{"compound": "bare NiSi(010), in the setting Pnma, whose b is the shortest axis", "system": "surface Ni atom (bonded to 4 Si, and to Cl of the adsorbate; 0.1 Å above the adsorbate-free surface's top heavy atom; one of 2 alike) beside intact adsorbed SiHCl3, coverage 0.89 per nm²", "method": "PBEsol ΔSCF on r2SCAN+rVV10 geometries", "remark": "its lab check passed, but had no case like this; the thin slab distorts; the surface is metastable, as it has a lower form; its calibration, in a metal, may not carry over; at best metastable, as a reacted form is lower", "Fermi-referenced Ni 2p3/2 XPS binding energy calibrated to a single measured peak [eV]": 852.85}
{"compound": "clean (110)-oriented NiAl surface", "system": "surface Ni atom (bonded to 6 Al and 4 Ni, and to B of the adsorbate; 0.2 Å below the adsorbate-free surface's top heavy atom) beside intact adsorbed BH3, surface coverage 1.08 nm⁻²", "method": "r2SCAN ΔSCF on r2SCAN+rVV10 geometries", "remark": "its lab check passed, but had no case like this", "Fermi-referenced Ni 2p3/2 XPS binding energy calibrated to a single measured peak [eV]": 852.79, "XPS chemical shift of Ni 2p3/2 from the substrate component [eV]": -0.08, "Ni 2p3/2 CLS in the initial-state approximation, relative to the substrate peak [eV]": -0.09, "final-state contribution to the Ni 2p3/2 core-level shift relative to the substrate peak [eV]": 0.01}